DFT results

At the PBE level, ZrNb$_2$CN$_2$ (I4/mmm, no. 139) (-1.5% biaxial strain parallel to (110)) shows a density of states within about 0.2 eV of the Fermi level of 0.386 states/eV per atom. According to r²SCAN, Sn2SbNbO6 (Pmm2) has a density of states within about 0.2 eV of the Fermi level of 0.227 states/eV per atom. At the AM05 level, Ca$_2$RuTaO$_6$ (I4/m, no. 87) shows a density of states within about 0.2 eV of the Fermi level of 0.405 states/eV per atom, a spin polarisation near the Fermi level of -85.51 % and a largest spin moment on one atom of 0.730 μB. At the PBEsol level, Ni$_3$Cu$_3$InSn (Pmm2, no. 25) (in the Ni$_3$Au$_3$InSn lattice) shows a density of states within about 0.2 eV of the Fermi level of 0.829 states/eV per atom, a spin polarisation near the Fermi level of -16.65 % and a largest spin moment on one atom of 0.269 μB. At the LDA level, Cu3Ag3Sn2 (Pmm2) (-1% biaxial strain in the (001) plane) shows a density of states within about 0.2 eV of the Fermi level of 0.270 states/eV per atom. According to r²SCAN, Si4GeCSn2 (Cm) (+1.5% biaxial strain in the (001) plane) has a density of states within about 0.2 eV of the Fermi level of 0.081 states/eV per atom, an energy relative to the unstrained cell of 4.720 meV/atom and a mean in-plane stress, positive in tension of 2.432 GPa. At the PBE level, Au3Cd2 (C2/m) (+1% uniaxial strain along [010], other dimensions held) shows a density of states within about 0.2 eV of the Fermi level of 0.261 states/eV per atom. According to r²SCAN+rVV10, TiHfSiGe (Pmmm, no. 47) (in the TiNbSiGe lattice) has a density of states within about 0.2 eV of the Fermi level of 0.484 states/eV per atom. At the RPBE level, PdNiGeSi (P4mm) (-1.6% biaxial strain in the (100) plane) shows a density of states within about 0.2 eV of the Fermi level of 0.287 states/eV per atom. According to LDA, ZrNiGe$_2$Si$_2$ (F222, no. 22) has a density of states within about 0.2 eV of the Fermi level of 0.592 states/eV per atom. According to GFN1-xTB (tight binding), TiWS$_3$Se (P3m1, no. 156) (+0.75% biaxial strain parallel to (0001)) has a density of states within about 0.2 eV of the Fermi level of 0.435 states/eV per atom, an energy relative to the unstrained cell of 1.167 meV/atom and a mean in-plane stress, positive in tension of 1.440 GPa. According to PBE, KLaNb$_2$O$_6$ (P4/mmm, no. 123) (+3.6% shear, axes [001] and [100]) has a density of states within about 0.2 eV of the Fermi level of 0.297 states/eV per atom, an energy relative to the unstrained cell of 3.343 meV/atom and a shear stress of 2.261 GPa. According to PBE, CSi5 (I-4m2) (remark: doubtful) has a density of states within about 0.2 eV of the Fermi level of 0.053 states/eV per atom. According to LDA, TaTi$_3$Si$_4$ (Pmmm, no. 47) has a density of states within about 0.2 eV of the Fermi level of 0.577 states/eV per atom. At the LDA level, HfMoS$_4$ (Pm, no. 6) shows a density of states within about 0.2 eV of the Fermi level of 0.543 states/eV per atom. According to PBE+D3(BJ), MoPI (P$\bar{6}$m2, no. 187) (at a pressure of 1.5 GPa) has a density of states within about 0.2 eV of the Fermi level of 0.661 states/eV per atom.